Simulation summary

DFT (r2SCAN) gives Eu3(PO4)2 (europium(II) orthophosphate) (P-3m1, trigonal) a maximum local magnetic moment of 6.83 Bohr magnetons, a magnetic polarization J of 1.39 T and an energy of the lowest non-ferromagnetic order relative to the ferromagnetic state of 3 meV per magnetic atom.
r2SCAN+rVV10 predicts that AgCrP2S6 (silver chromium thiophosphate) (P2/c, monoclinic) has a density of 3.39 g/cm³, an E_hull (compound itself excluded from the hull) of -29 meV atom⁻¹ and an energy of cohesion of 3.75 eV/atom.
DFT (r2SCAN) gives NiPd (I41/amd) a net spin moment of 0.58 μB/atom.
DFT (r2SCAN) gives Ba2HPd4 (F-43m, cubic) a density of 8.54 g/cm³, an energy of cohesion of 3.84 eV/atom and a DOS(E_F) of 0.488 per eV per atom.
r2SCAN+U gives YMnO3 (YMO) (R3, rhombohedral) a net spin moment of 0.80 μB/atom. In experiments on YMnO3 (hexagonal, P63cm), the saturation moment per atom is 0.04 μB (in a saturating field, average per Mn over oxygen-deficient strained film on Al2O3 with coexisting ferromagnetic and antiferromagnetic regions, SQUID magnetometry).
DFT (r2SCAN) gives ZrV2H5 (R3) a net spin moment of 0.00 μB/atom.
DFT (r2SCAN) predicts that full-Heusler Fe2SbTi has a heat of formation of -0.15 eV/atom.
DFT (r2SCAN) gives BaCdS4Si (I-4, tetragonal) a volume per atom of 26.1 Å3/atom.
an independent-particle absorption spectrum (r2SCAN, shifted to HSE06's gap) predicts that BiK2O6Ta (R-3m, rhombohedral) (gap: HSE06, wavelength: 589, thickness: 500) has a calculated offset of the absorption edge above E_g of 0.60 eV, a polarization anisotropy of the absorption onset of 0.29 eV, an absorption coefficient at 589 nm of 5.59 per μm, a photovoltaic efficiency limit for an absorber thickness of 500 nm of 19.4 %, a RI at 589 nm of 2.45 and a refractive-index anisotropy at 589 nm of 0.145.
r2SCAN+rVV10 predicts that As7K3 (P21/m, monoclinic) has a volume per atom of 31.2 Å3/atom.
r2SCAN+rVV10 gives Cs4S11Si2Ti2 (P1, triclinic) (no spin) a heat of formation of -1.28 eV/atom.
DFT (PBE) predicts that GeMnRh (Pnma, orthorhombic) has a heat of formation of -0.33 eV/atom.
DFT (r2SCAN) predicts that MnNi3P2 (Pn-3m, cubic) has a heat of formation of -0.52 eV/atom.
DFT (r2SCAN) predicts that BaK2O4 (Ibam, orthorhombic) has a volume per atom of 18.1 Å3/atom.
hybrid DFT (HSE06) predicts that Mg3N2 (trimagnesium dinitride) (P42/nmc, tetragonal) has a calculated E_gap of 2.37 eV. Experimentally, Mg3N2 (anti-bixbyite, Ia-3) has a band gap of 2.8 eV.
DFT (r2SCAN) gives Ba2LuTaO6 (barium lutetium tantalate) (I4/mmm, tetragonal) a net spin moment of 0.00 μB/atom.
hybrid DFT (HSE06) gives BaLu2O4 (Pnma, orthorhombic) (no spin) a calculated smallest valence-to-conduction band separation at the same k-point of 4.71 eV and a density of 8.78 g/cm³.
DFT (r2SCAN) predicts that FeV2O4 (I41/amd) has a net spin moment of 0.00 μB/atom. In experiments on FeV2O4 (spinel, Fd-3m), the saturation moment per atom is 0.279 μB.
DFT (r2SCAN) predicts that Cl2TeZr (Pnma, orthorhombic) has a volume per atom of 31.4 Å3/atom.
DFT (r2SCAN) gives AgCo3CrSe5 (Cm) a volume per atom of 20.6 Å3/atom.
DFT (PBE) gives AgAsRb2Se4 (Fddd, orthorhombic) a net spin moment of 0.00 μB/atom.
r2SCAN+rVV10 predicts that Br4CuFe (P-42c, tetragonal) has a volume per atom of 28.3 Å3/atom.
r2SCAN+U predicts that F12Li2Mn3 (Cmm2, orthorhombic) (remark: the magnetic order is undecided) has a maximum local magnetic moment of 4.09 Bohr magnetons, a magnetic polarization J of 0.66 T and an energy of the lowest non-ferromagnetic order relative to the ferromagnetic state of 0.0 meV per magnetic atom.
DFT (r2SCAN) gives FeRe3Sc2 (P63/mmc, hexagonal) a density of 11.78 g/cm³, an E_hull (compound itself excluded from the hull) of 22 meV atom⁻¹, an energy of cohesion of 6.20 eV/atom and a DOS(E_F) of 0.67 per eV per atom.
PBEsol against the same mixture gives BaSr2As2 (P-3m1) (compare: mixture) a PBEsol decomposition energy ΔE_decomp (compound minus competing-phase mixture) of 15 meV atom⁻¹.
DFT (r2SCAN) predicts that SrRu2As2 (I4/mmm) has a density of 7.34 g/cm³, an E_hull (compound itself excluded from the hull) of -117 meV atom⁻¹, an energy of cohesion of 4.79 eV/atom and a DOS(E_F) of 0.32 per eV per atom.
DFT (r2SCAN) gives β1-F6K2Th a calculated smallest valence-to-conduction band separation at the same k-point of 7.30 eV.
r2SCAN+rVV10 gives Tl2Ag2SiS4 (C2/c) a heat of formation of -0.51 eV/atom.
DFT (r2SCAN) gives NaHSe (sodium hydroselenide) (P3112, trigonal) a bulk elastic modulus of 16 GPa.
r2SCAN+U gives Fe7O12Ti (R-3m, rhombohedral) a volume per atom of 10.8 Å3/atom.
r2SCAN+rVV10 gives Cl3IN3Zr3 (C2/m, monoclinic) a heat of formation of -1.94 eV/atom.
PET-OMat, Reuss's bound at 300 K (on a structure that the potential relaxed and DFT didn't) gives FeRuO4 (Cmmm) a K_R (300 K, MLIP) of 175 GPa.